First-principles data

r²SCAN on r²SCAN+rVV10 geometries predicts that a surface O atom (bonded to Hf, and to Cl of the adsorbate; 1.2 Å above the adsorbate-free surface's top heavy atom) beside reacted ClF3 (split into ClF (on O) and 2 × F (on Hf)) on bare monoclinic-phase HfO2 (-111) substrate (coverage 0.76 per nm²) (remark: other products may be lower) has a Bader charge of O (ground state) of -0.86 e.

r2SCAN meta-GGA gives F on O's site next to Mg on Si's site in α-quartz SiO2 (space group P3221) (charge -1) a Bader charge of O (one atom 3.4 Å from the defect's centre) of -1.62 e, a Bader charge of Si (mean over 2 atoms 3.5 Å from the defect's centre) of 3.21 e, a Bader charge of O (one atom 3.5 Å from the defect's centre) of -1.62 e, a Bader charge of O (mean over 2 atoms 3.8 Å from the defect's centre) of -1.62 e, a Bader charge of O (one atom 4.0 Å from the defect's centre) of -1.62 e and a Bader charge of O (one atom 4.3 Å from the defect's centre) of -1.62 e.

r2SCAN meta-GGA gives an O atom (bonded to 2 Al at 1.83 to 1.91 Å and 1 Y at 2.26 Å; bonded to the added Y; 4.2 Å into the amorphous Al2O3 from the electrode's outer plane) at Y on Al's site (3.6 Å into the amorphous Al2O3 from the electrode's outer plane) in a stack of TiN(001)/amorphous Al2O3/TiN(001) with an excess of 5.2 O atoms nm⁻² (remark: one small model of the interface; the stack has a lower, rebuilt form; includes a wider rearrangement of the stack; atoms move off their sites) a Bader charge of O (ground state) of -1.62 e and a gain of electrons on the atom with a core hole (in the bands within about 1 eV of the Fermi level) of 0.00.

r²SCAN on r²SCAN+rVV10 geometries gives a surface O atom (bonded to H and 2 Ga; donating an H bond to O; 0.3 Å below the adsorbate-free surface's top heavy atom) beside reacted H2O2 (split into HO2 (on Zn) and H (on O)) on clean amorphous InGaZnO4 (coverage 0.86 per nm²) (remark: one small patch, and a learned potential made the glass; other products may be lower) a Bader charge of O (ground state) of -1.26 e and a Bader charge of O (with the core hole, counting its charge) of -0.82 e.